DFT results

| Crystal | Symmetry | System | Functional | Remark | Result |
|---|---|---|---|---|---|
| bare monoclinic WO3(001) | - | etch step CH2F2(g) → CH2F (on 1 O) + F (on 1 W) (CH2F2 breaking its C-F bond), 1.08 nm² cell | ωB97M-V//r2SCAN+rVV10 | not checked against measurements | reactant adsorption energy before reaction (negative means binding) -0.61 eV; ΔE_rxn (separated reactants → product) -0.47 eV |
| OsAl | Pm-3m | free-standing 2.97 nm thick (110) film, 14 atomic layers, 300 K, current along [001] | r2SCAN | not checked against measurements | width-normalised Sharvin conductance GSh/W 44.5 G₀/nm; ballistic electrical conductance divided by cross-section area 1.16 ×10¹⁵ S/m²; (G_bal/A)/(G_bal/A)_bulk 0.925; conductivity relative to bulk at the same constant relaxation time 0.750 |
| elementary step SiHCl3* → SiCl3* + H* on TaSi2(10-12) (Si termination) with N(CH3)2 pre-adsorbed at 3.9 per nm² | - | supercell area of 1.53 nm² | optB88-vdW//rev-vdW-DF2 | the same calculation in rev-vdW-DF2 missed its lab check on clean surfaces' barriers; the barrier may be too low, as DFT didn't follow the whole path | activation barrier relative to the adsorbed reactant 1.23 eV; apparent activation energy relative to the gas-phase reactant 0.75 eV |
| amorphous In-Ga-O with In:Ga = 1:2 | - | H atom (of a hydroxyl; nearest O at 0.981 and 1.86 Å; its O has Ga at 1.81 Å (which has 4 O), Ga at 2.06 Å (4 O)) at interstitial H (charge -1; as a hydroxyl; nearest metals Ga at 2.4 Å, Ga at 2.5 Å, Ga at 2.7 Å, Ga at 2.8 Å and In at 3.2 Å) | r2SCAN | such values missed their lab check, which had only other elements; a learned potential made the glass; it may ionize in a larger cell; metals trap two of the electrons, and in HSE06 such forms are almost never as stable as charge +1 | electric quadrupole coupling constant C_Q of the ²H nucleus 0.241 MHz; asymmetry ηQ of the quadrupole coupling tensor 0.09 |
| elementary step *N2H4 → 2 *NH2 on Mo(321) in the presence of 1.2 preadsorbed C6H6 species per nm² | - | supercell area of 1.67 nm² | optB88-vdW//rev-vdW-DF2 | the same calculation in rev-vdW-DF2 missed its lab check on clean surfaces' barriers; no saddle was found on the path | energy barrier of the proposed pathway from the adsorbed reactant 0.06 eV; ΔE from the separately adsorbed products to the top of the proposed path 3.64 eV |
| Sb2Te3 | - | knocked-on antimony atom, tetradymite structure, PKA bonded to 6 Te, 140-atom supercell at 0 K, r2SCAN+rVV10 lattice constants, recoil direction [-0.07 1 -0.93 -0.04], 44° off the nearest bond direction, impact parameter 2.0 Å to the Sb atom 3.8 Å ahead | r2SCAN molecular dynamics | not checked against measurements; from the kinematics of one head-on collision with a free atom | threshold Xe ion energy for any lasting displacement damage 9.53 eV; threshold electron energy for any lasting knock-on damage 384 keV |
| one adsorbed Mn atom on a (100)-oriented Cu substrate compressed by 1.5% along both in-plane directions | - | - | r2SCAN+rVV10 | - | distance to the closest Cu atom at the energetically most favorable site 2.51 angstrom; height above the topmost atom of the clean surface at the most stable adsorption site 1.81 angstrom; Bader charge at the preferred adsorption site 0.54 e; abs(μ_spin) on the adatom (Hirshfeld, lowest site) 4.78 Bohr magnetons |
| amorphous In-Zn-O with In:Zn = 1:3 | - | O atom (bonded to 1 In and 3 Zn; 3.48 Å from the defect) at an O vacancy with one H 3.0 Å away (charge -1; as H on metal; the missing O was bonded to 1 In and 3 Zn; the metals nearest to the vacant site are Zn at 1.4 Å, Zn at 1.5 Å, In at 2.1 Å, Zn at 2.5 Å and Zn at 3.2 Å) | r2SCAN | not checked against measurements; a learned potential made the glass; it may ionize in a larger cell; metals trap two of the electrons, and in HSE06 such forms are almost never as stable as charge +1; without the cell's charged background, about 0.2 eV higher per unit of positive charge; with the core hole its sign may differ | O 1s XPS binding energy shift (initial-state approximation) referenced to the mean of all O sites in the defect-free film 0.01 eV; defect-induced initial-state shift in the O 1s binding energy of the same atom -0.15 eV |
| (101) face of α-cristobalite (SiO2) bearing 4.9 single silanols (≡Si–OH) per square nanometre | - | reaction In-O-H* + SiCl4 → In-O-SiCl3* + HCl (next cycle's ligand exchange; following O-H* + InMe3 → O-InMe2* + CH4 and then O-InMe2* + H2O → O-InMe(OH)* + CH4 and then O-InMe(OH)* + H2O → O-In(OH)2* + CH4; the grafted In is bonded to one O and one OH of the surface), cell area 1.63 nm² | transition-state theory on RPBE//r2SCAN+rVV10 | r2SCAN+rVV10 missed its lab check on barriers; a lower path may exist; other bonds change too; the starting surface has a lower form | log₁₀ of the barrier-crossing rate constant (s⁻¹) from an intermediate at 300 °C 3.8; log₁₀ of the barrier-crossing rate constant (s⁻¹) from an intermediate at 400 °C 5.1 |
| H/Ge(111) | - | reaction GeH3SiH3(g) + H* → SiH3* + GeH4(g) (exchange with a surface group; the two bonds swap partners) at a surface Ge atom, 1.25 nm² supercell | r2SCAN+rVV10 | not checked against measurements | reactant adsorption energy (negative if bound) -0.20 eV; reaction energy from separated reactants to separated products -0.26 eV; reaction energy from separated reactants to adsorbed products, before desorption -0.41 eV; E_des (product) 0.15 eV |
| aqueous acid hydrolysis of the Si-H bond of SiH2(SiH3)-H, a cluster model of silicon, with H3O⁺ | - | 3 more waters included explicitly, 1 mol dm⁻³ etchant, proceeds directly with no adduct | ωB97M-V/C-PCM//B3LYP-D4 | this method missed its lab check; probably too high, as the hydronium must stay beside the bond | free energy of the pre-reaction complex with respect to the isolated reactants at 25 °C 40.6 kJ mol⁻¹; ΔG‡ vs. separated reactants (Si–O formation, Si–H cleavage, 2 H transfers, 25 °C) 132.8 kJ mol⁻¹ |
| HfZrO4 | Pc | Sc_Hf–H_i pair, total magnetization (μB): 1 for q = -1, 0 for q = -2 | r2SCAN | one charge is never the lowest (negative U); such energies were too low in their lab check | vertical optical ionization energy, electron to the conduction band, initial charge state -2 4.18 eV |